Calculated properties

| compound | system | functional | remark | absolute IR intensity A per cell (E-field perpendicular to the surface) [km/mol] |
|---|---|---|---|---|
| amorphous SiO2 with 4.1 OH/nm² | band of the torsion of OH bonded to Si (one mode per cell) at the reacting site before the step O-H* + SiMe3(OEt) → O-SiMe2(OEt)* + CH4, supercell cross-section 1.5 nm² | GGA-PBEsol | not checked against measurements; one small patch, and a learned potential made the glass; less sure, as it couples to atoms that were held | 9.4 |
| pristine Ru(0001) | band of the wag of CH2 bonded to O and Ru (one mode per cell) at the reacting site after the step OMe* → H2C=O* + H* (earlier: OMe is adsorbed alone), supercell cross-section 1.0 nm² | GGA-PBEsol | not checked against measurements; the product may have lower forms | 0.0 |
| β-Si3N4(0001) with 6.0 NH2 and 6.0 NH per nm² | band of the antisymmetric Si-N stretch of NH bonded to two Si (2 modes per cell) at the reacting site before the step N-H* + HfBr4 → N-HfBr3* + HBr, 1.5 nm² cell | r²SCAN+rVV10 | not checked against measurements; less sure, as it couples to atoms that were held | 5.6 |
| amorphous Al2O3 with 7.2 OH/nm² | band of the Al-O stretch of OH bonded to Al (one mode per cell) at the reacting site before the step O-H* + SiMe3(NMe2) → O-SiMe3* + HNMe2, supercell cross-section 1.1 nm² | GGA-PBEsol | not checked against measurements; one small patch, and a learned potential made the glass | 29 |